First-principles data

unpassivated clean GaP(110) surface, reaction As (adatom) + P (top layer) → As (top layer) + P (adatom) (an adatom's exchange into the top layer), 1.25 nm² cell; HSE06-D3(BJ)//r²SCAN+rVV10 (remark: not checked against measurements); reaction energy, E(products) − E(reactants): 0.33 eV
bare Ge(001)-2×1 surface, reaction Si3H8(g) → SiH(SiH3)2* + H* (dissociative adsorption; SiH(SiH3)2 goes to the Sn atom and H to the Ge atom) at neighbouring atoms of two dimers in one row (bare Ge and bare Sn), 2.56 nm² cell; HSE06-D3(BJ)//r²SCAN+rVV10 (remark: not checked against measurements; a state with two lone dangling bonds may have a lower, spin-polarized form); E_rxn (product vs. separated reactants): -1.72 eV
silylated a-SiO2 (OSiMe3: 2.1 nm⁻², OH: 2.1 nm⁻²), etch step (*O)3Si(OH) + HF(g) + NH3(g) → (*O)2SiF(OH) + *OH + NH3(g) (HF breaking the Si-O back bond, with NH3 as the proton's relay), at the Si that starts bonded to O at 1.60, O at 1.61, O at 1.62 and O at 1.65 Å, whose 1.61 Å bond breaks, 1.45 nm² cell; rev-vdW-DF2//r²SCAN+rVV10 (remark: not checked against measurements; one patch of a glass that a learned potential made; one site of one small amorphous model); ΣE(isolated products) − ΣE(isolated reactants): 0.81 eV; E(separated products) − E(separated reactants) at the best site found: -0.94 eV; energy change on forming the adsorbed products from the separated reactants: 0.21 eV
SiHN(C(CH3)(NCH3))(CH3)* → SiN(C(CH3)(NCH3))(CH3)* + H* on the Co/Si-terminated CoSi2(110) surface; optB88-vdW//rev-vdW-DF2 (remark: not checked against measurements); energy change of the surface reaction, each species adsorbed on its own: -0.19 eV
cleavage of hydrogen from surface-bound CH3CH(CH3)NCHCH, with CH3C(CH3)NCHCH and H both staying adsorbed, on NiAl(100) terminated by aluminum; r²SCAN+rVV10//rev-vdW-DF2 (remark: not checked against measurements); energy change of the surface reaction, each species adsorbed on its own: 0.31 eV
HCl* → Cl* + H* on mixed Ni/Si-terminated NiSi(111), Cl-precovered at 6.9 per nm², 1.16 nm² cell; optB88-vdW//rev-vdW-DF2 (remark: not checked against measurements; the layer rearranges into a higher form than its reference, and a lower one may exist); energy change of the surface reaction, each species adsorbed on its own: -0.41 eV
the reaction CH2CCH2* → CH2CCH* + H* on Hf/N-terminated HfN(100); rev-vdW-DF2 (remark: not checked against measurements); energy change of the surface reaction, each species adsorbed on its own: 0.19 eV
dissociation of adsorbed Al(CH3)Cl2 into adsorbed AlCl2 and CH3 on the (101) surface of θ-CuAl2, Al/Cu-terminated; r²SCAN+rVV10//rev-vdW-DF2 (remark: this method puts whole depositions too far uphill); energy change of the surface reaction, each species adsorbed on its own: 0.18 eV
the reaction Al(N(CH3)2)Cl* → Al(N(CH3)2)* + Cl* on Al/Cu-terminated η2-CuAl(001) (axes b < c < a); optB88-vdW//rev-vdW-DF2 (remark: this method puts whole depositions too far uphill); energy change of the surface reaction, each species adsorbed on its own: 0.22 eV
Si(100)-(2×1), with one Br on each dimer atom, etch step (*Si)2SiBr2 + Br2(g) → (*Si)SiBr3 + *SiBr (Br2 breaking the Si-Si back bond; once the site has reacted with 1 Br2), 1.18 nm² cell; r²SCAN+rVV10 (remark: not checked against measurements; a ligand bridges two atoms, which the equation doesn't show; includes the strain of a crowded layer; one ligand starts as a bridge to another atom; other bonds change too); product energy with respect to the separated reactants: -1.23 eV
CF3C(O)2CHC(CF3)O(ads) → hfac(ads) + O(ads) step on the Rh(100) surface, hfac: hexafluoroacetylacetonate; RPBE//rev-vdW-DF2 (remark: not checked against measurements); energy change of the surface reaction, each species adsorbed on its own: -0.69 eV
reaction MoH(Cp)* → MoH* + (Cp)* on Mo/Si-terminated tetragonal MoSi2(110); r²SCAN+rVV10//rev-vdW-DF2 (remark: this method puts whole depositions too far uphill); energy change of the surface reaction, each species adsorbed on its own: 2.44 eV
reaction Ti(N(CH3)2)2Cl2* + SiCl3* → Ti(N(CH3)2)2Cl* + SiCl4* on Si/Ti-terminated Ti5Si3(0001); r²SCAN+rVV10//rev-vdW-DF2 (remark: this method puts whole depositions too far uphill; run without spin, with rev-vdW-DF2's change with spin added; the program warned about an electronic state); energy change of the surface reaction, each species adsorbed on its own: 1.27 eV
hydrogen-passivated Ge(100)-2×1 surface with one hydrogen atom on each dimer atom, etch step (*Ge)2(*GeH)Ge• + PF5(g) → (*Ge)2(*GeH)GeF + PF4(g) (the dangling bond taking F from PF5), 1.28 nm² cell; HSE06-D3(BJ)//r²SCAN+rVV10 with a ωB97M-V cluster correction (remark: not checked against measurements; other bonds change too); ΣE(isolated products) − ΣE(isolated reactants): 0.80 eV; energy change on forming the adsorbed products from the separated reactants: -0.03 eV; desorption energy E_des of the volatile product: 0.83 eV
otherwise clean, 2×1-reconstructed silicon(001), reaction CH3* + H* → CH4(g) (recombinative desorption) at facing atoms of two dimer rows (Si-CH3 and Ge-H), 2.36 nm² cell; rev-vdW-DF2//r²SCAN+rVV10 (remark: not checked against measurements; a bare dimer is flat rather than buckled in some state); energy of reaction including desorption of the gaseous product: 0.78 eV
Ru(C2H4)Cl3* dissociation into RuCl3* and C2H4* on the Al/Ru-terminated RuAl(110) surface; optB88-vdW//rev-vdW-DF2 (remark: this method puts whole depositions too far uphill); energy change of the surface reaction, each species adsorbed on its own: 0.22 eV